compound, symmetry, method, remark, E_f [eV/atom]
Ir₆TaHf, Fm-3m, MS1, doubtful: it includes the strain energy of another functional's geometry, -0.77